Simulation summary

According to SCAN+rVV10, Hf3Zr2CN4 (C2/m) has a near-Fermi-level density of states (DOS, window half-width ≈ 0.4 eV) of 0.275 states/eV per atom.